Simulation summary

| Crystal | Symmetry | Functional | Result |
|---|---|---|---|
| Al2 Mo1 Ti1 | P4/mmm | r²SCAN | L* value 80; CIE a* -1; CIELAB b* 8; CIE 1976 a,b chroma 8 |
| Ir2 Si2 Sm3 | Cmcm | r²SCAN | per-atom electron population of the occupied Sm(5d) states 2.2; mean energy of the filled samarium 5d states measured from the Fermi level -2.31 eV; per-atom electron population of the occupied Ir(5d) states 8.0; mean energy of the filled iridium 5d states measured from the Fermi level -2.90 eV; per-atom electron population of the occupied Si(3p) states 2.9; mean energy of the filled silicon 3p states measured from the Fermi level -3.28 eV |
| Al4 Mg1 Rh5 | P4/mmm | r²SCAN | rhodium 4d density of states at the Fermi energy per eV per rhodium atom 0.18; aluminum 3p density of states at the Fermi energy per eV per aluminum atom 0.090 |
| Be2 F8 K2 Sr1 | R-3m | r²SCAN | elastic constant C11 74.4 GPa; elastic constant C12 41.3 GPa; elastic constant C13 29.8 GPa; elastic constant C33 96.3 GPa; elastic constant C44 25.6 GPa; elastic constant C14 -0.9 GPa |
| C26H42Cl4N4O | P1 | r2SCAN+rVV10 | oxygen electric field gradient (V_zz) -13.9 ×10²¹ V/m²; electric field gradient asymmetry η at the oxygen nucleus 0.82; magnitude of the O quadrupole coupling constant 8.58 MHz; position of the highest-frequency peak in the oxygen NQR spectrum 2.34 MHz |
| C1 Ti2 Zn1 | R-3m | r²SCAN | Bader partial charge averaged over Ti sites 1.47 e; Bader partial charge averaged over Zn sites -0.88 e; Bader partial charge averaged over C sites -2.06 e |
| Bi2 Ce1 Cs3 S6 | C2/m | r2SCAN+rVV10 | magnetization 0.032 T |
| Mn2 Rh1 Zn1 | F-43m | r²SCAN | log-log slope of magnetic moment versus volume 0.59; bulk modulus (K) 132 GPa |
| La2Ni2Al | Immm | r²SCAN | Bader partial charge averaged over La sites 1.14 e; Bader partial charge averaged over Ni sites -1.24 e; Bader partial charge averaged over Al sites 0.20 e |
| C1 Dy5 Ge3 | P63/mcm | r²SCAN | reflectance (λ = 450 nm) 42 %; reflectance (λ = 550 nm) 44 %; reflectance (λ = 633 nm) 41 %; reflectance (λ = 650 nm) 40 % |
| Cu1 Li1 Mg2 O4 | C2/c | r2SCAN shifted to the HSE06 gap | index of refraction at 589 nm for light polarized 56° from the c-axis 1.97; principal refractive index at 589 nm (16° from a) 2.64; refractive index n_b at 589 nm 2.68 |
| In1 Pd5 Se2 | I4/mmm | r2SCAN+rVV10 | elastic constant C11 142 GPa; elastic constant C12 68.8 GPa; elastic constant C13 40.4 GPa; elastic constant C33 50.6 GPa; elastic constant C44 23.0 GPa; elastic constant C66 63.0 GPa |
| La6As3P2Se | C2/m | r2SCAN+rVV10 | elastic constant C46 -9.5 GPa |
| Am1 Ba2 Cu1 O6 | I4/mmm | r²SCAN | splitting between the top valence band and the next same-spin band 0.03 eV |
| N1 P1 Zr2 | P63/mmc | r²SCAN | mean Zr Bader volume 12.7 Å³; mean P Bader volume 21.9 Å³; mean N Bader volume 13.3 Å³ |
| TiCuAl2 | P4/mmm | r²SCAN | magnitude of the Cu quadrupole coupling constant 2.55 MHz; position of the highest-frequency peak in the copper NQR spectrum 1.27 MHz; aluminum electric field gradient (V_zz) -0.70 ×10²¹ V/m²; electric field gradient asymmetry η at the aluminum nucleus 0.00; magnitude of the Al quadrupole coupling constant 2.47 MHz; position of the highest-frequency peak in the aluminum NQR spectrum 0.742 MHz |
| C13H18N4S | P-1 | r2SCAN+rVV10 | effective mass of holes at an angle of 13° to [1−11] 11 mₑ; hole effective mass m_h* at 26° from the (100) normal 32 mₑ |
| Cr1 F4 | C2/c | r2SCAN+U+rVV10 | maximum integrated spin magnetization within an atomic sphere 1.55 μB; average spin splitting in the highest 1 eV of occupied states 0.007 eV; average spin splitting within 1 eV above the conduction band minimum 0.012 eV |
| Hf2RhIn | P4/mmm | r²SCAN | elastic constant C11 214 GPa; elastic constant C12 93.6 GPa; elastic constant C13 91.5 GPa; elastic constant C33 193 GPa; elastic constant C44 55.1 GPa; elastic constant C66 46.5 GPa |
| Ge1 Ru1 | Pnma | r²SCAN | elastic constant C44 81.9 GPa; elastic constant C55 90.1 GPa; elastic constant C66 121 GPa |
| Cr1 In1 Zr2 | P4/mmm | r²SCAN | magnetization 0.11 T; spin polarisation at the Fermi level -65 % |
| Ba1 In2 Mg1 Zn1 | I-4m2 | r²SCAN | wavelength of the dip in R(λ) 390 nm; reflectivity at the dip 52 % |
| Ca3Cu2O4Cl2 | I4/mmm | HSE | computed lowest direct bandgap 3.63 eV |
| Fr3KH4 | Cmmm | r2SCAN+rVV10 | density-of-states mass of conduction electrons 0.44 mₑ; effective density of states for electrons at T = 300 K 7.4e+18 per cm³; spacing of the two lowest CBs 0.48 eV; valence-band hole effective mass 0.69 mₑ; effective hole mass for density of states calculations 1.1 mₑ; VB effective density of states at 300 K 2.8e+19 per cm³ |